Calculated properties

Q: What does r²SCAN+rVV10 give for tetragonal Co4Pt5Cu intermetallic (space group P4/mmm, no. 123)?
A: The calculated band gap is 0.00 eV.

Task: estimate the HSE12s result for the (110) surface of Ti2Pt2GaSb (space group I-42d) (6.4 Å film).
Answer: calculated band gap 0.00 eV

Task: estimate the hybrid DFT (HSE06) result for a (110) slab of orthorhombic cesium antimonide (Cs2Sb) (space group Pnma, no. 62) (film 8.8 angstroms in thickness).
Answer: calculated band gap 0.17 eV

Task: estimate the hybrid DFT (HSE06) result for a (11-20) slab of rhombohedral titanium indium sulfide (Ti3InS6) (space group R-3, no. 148) (film 11.6 angstroms in thickness).
Answer: calculated band gap 0.00 eV

Q: What does DFT (r2SCAN) give for V3MoMn4 (space group Pmmm)?
A: The calculated band gap is 0.00 eV.

Q: What does hybrid DFT (HSE06) give for rhombohedral copper nickel germanide (Cu2Ni3Ge2) (space group R-3m, no. 166)?
A: The calculated band gap is 0.00 eV.

Task: estimate the MS-PBEl result for BaCaSrFeO6 (space group I-4).
Answer: calculated band gap 0.00 eV

Q: What does SCAN+rVV10 give for monoclinic Tl4ZnHgSn2S8 (space group P2, no. 3)?
A: The calculated band gap is 1.95 eV.

Task: estimate the DFT (PBEsol) result for La2CoMnO6 (space group R-3).
Answer: calculated band gap 0.00 eV

Task: estimate the N12 result for orthorhombic La2Se3S (space group Imm2, no. 44).
Answer: calculated band gap 1.32 eV

Task: estimate the vdW-DF2 result for orthorhombic strontium calcium copper oxide (SrCaCu4O6) (space group Pmm2, no. 25).
Answer: calculated band gap 0.00 eV

Q: What does DFT (PBEsol) give for a (010) film of yttrium copper telluride (Y2CuTe) (approximately 11 Å thick, indexed in the ordered unit cell, with Se on the outermost Te sites)?
A: The calculated band gap is 0.00 eV.